First-principles data

At the r2SCAN+rVV10 with HSE06 band edges level, the AlF3(10−10) (rhombohedral trifluoride type)/CuZn(110) interface shows a Schottky barrier to the conduction band of 2.55 eV.

According to r2SCAN+rVV10 with HSE06 band edges, PtSi(011) on a ScAl3N4(010) [wurtzite (11-20)] substrate (remark: this method failed a lab check: a barrier's change between two metals on one substrate) has a Schottky barrier to the conduction band of 2.37 eV and a Schottky barrier to the valence band of 2.67 eV.

According to r2SCAN+rVV10 with HSE06 band edges, Cu3Au(100) on a LaSF(101) substrate, coincidence cell 3 (remark: this method failed a lab check: a barrier's change between two metals on one substrate) has a Schottky barrier to the conduction band of -0.0381 eV and a Schottky barrier to the valence band of 2.39 eV.

At the r2SCAN+rVV10 with HSE06 band edges level, Al(111) on a Na2HgO2(001) substrate (remark: this method failed a lab check: a barrier's change between two metals on one substrate) shows a Schottky barrier to the conduction band of 0.867 eV and a Schottky barrier to the valence band of 1.92 eV.